Simulation summary

crystal; space group; theory; mean distance from the V site to its first shell of neighbours [Å]
V5Pt; No. 12; r2SCAN meta-GGA; 2.742